formula; case; method; ¹³C hyperfine A-tensor eigenvalue closest to zero [MHz]; middle principal component of the carbon-13 HFC tensor (ordered by magnitude) [MHz]; ¹³C hyperfine tensor eigenvalue with the largest absolute value [MHz]; core-polarization correction to the ¹³C Fermi-contact hyperfine coupling [MHz]
4H-SiC; oxygen-on-carbon substitution paired with a magnesium-on-silicon substitution (O_C–Mg_Si), 4H polytype, charge -1, spin 1/2, on the hexagonal site of C and the quasi-cubic site of Si, about Cs symmetry, nucleus: C with 4 Si at 1.88 to 1.90 Å, 4.45 Å from the atom with the most spin; DFT-HSE06; 26.2; 26.3; 32.1; -1.52